First-principles data

Q: What does r2SCAN+U give for MnTcO4 in I41md?
A: The spin polarisation of a current along its best direction is 0.0 %, the largest altermagnetic splitting is 0.00 eV, the mean altermagnetic splitting is 0.000 eV and the lead of the best altermagnetic order over the best other is -109.9 meV per magnetic atom.

Task: estimate the r2SCAN+U+rVV10 result for monoclinic Co2(PO4)F in C2/m, #12.
Answer: spin polarisation of a current along its best direction 0.0 %, largest altermagnetic splitting 0.00 eV, mean altermagnetic splitting 0.000 eV and lead of the best altermagnetic order over the best other -3.8 meV per magnetic atom

Q: What does r2SCAN+U give for rhombohedral AlCrO3 in R32, #155?
A: The spin polarisation of a current along its best direction is 0.0 %, the largest altermagnetic splitting is 0.00 eV, the mean altermagnetic splitting is 0.000 eV and the lead of the best altermagnetic order over the best other is -3.7 meV per magnetic atom.

Q: What does r2SCAN+U give for tetragonal CsVF4 in P4/mmm, #123?
A: The spin polarisation of a current along its best direction is 0.0 %, the largest altermagnetic splitting is 0.00 eV and the mean altermagnetic splitting is 0.000 eV.

Task: estimate the DFT (r2SCAN) result for monoclinic CrPSe3 in C2/m, #12.
Answer: spin polarisation of a current along its best direction 0.0 %, largest altermagnetic splitting 0.00 eV and mean altermagnetic splitting 0.000 eV

Task: estimate the DFT (r2SCAN) result for tetragonal ZnFeCrO4 in P-4m2, #115.
Answer: spin polarisation of a current along its best direction 0.0 %, largest altermagnetic splitting 0.00 eV, mean altermagnetic splitting 0.000 eV and lead of the best altermagnetic order over the best other -3.5 meV per magnetic atom

Q: What does DFT (r2SCAN) give for orthorhombic V3OF5 in Pmn2_1, #31?
A: The spin polarisation of a current along its best direction is 0.0 %, the largest altermagnetic splitting is 0.00 eV, the mean altermagnetic splitting is 0.000 eV and the lead of the best altermagnetic order over the best other is -0.4 meV per magnetic atom.

Task: estimate the DFT (r2SCAN) result for orthorhombic OsNCl4 in Cmc2_1, #36.
Answer: spin polarisation of a current along its best direction 0.0 %, largest altermagnetic splitting 0.00 eV, mean altermagnetic splitting 0.000 eV and lead of the best altermagnetic order over the best other -4.2 meV per magnetic atom

Task: estimate the r2SCAN+U result for monoclinic CaMnO(AsO4) in C2/c, #15.
Answer: spin polarisation of a current along its best direction 0.0 %, largest altermagnetic splitting 0.00 eV, mean altermagnetic splitting 0.000 eV and lead of the best altermagnetic order over the best other -11.4 meV per magnetic atom

Task: estimate the r2SCAN+rVV10 result for cubic Rb2TaBr6 in Fm-3m, #225.
Answer: spin polarisation of a current along its best direction 0.0 %, largest altermagnetic splitting 0.00 eV, mean altermagnetic splitting 0.000 eV and lead of the best altermagnetic order over the best other -9.4 meV per magnetic atom

Task: estimate the r2SCAN+U result for tetragonal ZnNiMnF6 in P4_2nm, #102.
Answer: spin polarisation of a current along its best direction 0.0 %, largest altermagnetic splitting 0.00 eV, mean altermagnetic splitting 0.000 eV and lead of the best altermagnetic order over the best other -0.8 meV per magnetic atom

Q: What does r2SCAN+U give for monoclinic Fe2SiO4F in C2/m, #12?
A: The spin polarisation of a current along its best direction is 0.0 %, the largest altermagnetic splitting is 0.00 eV, the mean altermagnetic splitting is 0.000 eV and the lead of the best altermagnetic order over the best other is -13.8 meV per magnetic atom.